First-principles data

Formula & Space group & Case & Functional & Remark & Substitutional energy [eV] \\
\hline
La2PbS4 & I-42d & Au substitutional on Pb (Au_{Pb}), site fraction 1/4 & PBE+D3(BJ) & doubtful: it includes the strain energy of another functional's geometry & 2.6 \\
wurtzite BP & - & Si substitutional on P (Si_{P}), site fraction 1/18 & SevenNet-l3i5 (machine-learned potential) & - & 1.1 \\
SnSi4C5 & Cm & B substituting for C (site 5 of 5), 1 in 15 & PET-OMat-S (machine-learned potential) & - & 1.4 \\
La3ScGe3 & P-6m2 & Zr substitutional on Sc (Zr_{Sc}), site fraction 1/4 & DFT-PBE & - & 0.8 \\
SiGe & R-3m & Sb substituting for Ge, 1 in 14 & LAK & doubtful: it includes the strain energy of another functional's geometry & 1.3 \\
LiO & P-62m & N substitutional on O (N_{O}) (site 2 of 2), site fraction 1/18 & DFT-PBE & doubtful: it includes the strain energy of another functional's geometry & 3.3 \\
ordered Sn0.1Si0.4Ge0.5 & I-4 & Al substitutional on Si (Al_{Si}), site fraction 1/12 & revPBE & doubtful: it includes the strain energy of another functional's geometry & 0.3 \\
Li4La2TlIn & R-3m & Zn substitutional on Tl (Zn_{Tl}), site fraction 1/4 & DFT-PBE & - & 1.1 \\
Pt8In2As & P4/mmm & Sn substitutional on In (Sn_{In}), site fraction 1/8 & DFT-PBEsol & - & -0.1 \\
MgZnO2 & I212121 & Al substituting for Zn, under -1% of biaxial strain in the (100) plane, 1 in 8 & r2SCAN+D3(BJ) & doubtful: it includes the strain energy of another functional's geometry & -2.2 \\
α-cristobalite SiO2 & - & B substitutional on Si (B_{Si}), site fraction 1/8 & DFT (LDA) & - & 4.0 \\
ordered W0.5Mo0.5S2 & P-6m2 & As substitutional on S (As_{S}) (next to 3 W), site fraction 1/16 & rVV10 & - & 2.1 \\
SnSi2C3 & Imm2 & B substitutional on C (B_{C}) (4-fold site), site fraction 1/15 & SevenNet-l3i5+D3(BJ) (machine-learned potential) & - & 0.6 \\
C15 HfZn2 & - & Zr substitutional on Hf (Zr_{Hf}), site fraction 1/8 & DFT-PBE & doubtful: it includes the strain energy of another functional's geometry & -0.2 \\
As2Te3 & - & S substitutional on As (S_{As}) (6-fold site) in a sheet, site fraction 1/12 & PBE+rVV10L & doubtful: it includes the strain energy of another functional's geometry & 1.2 \\
inverse spinel MgGa2O4 & Imma & Sn substitutional on Ga (Sn_{Ga}) (4-fold site), site fraction 1/16 & r2SCAN+rVV10 & - & 2.8 \\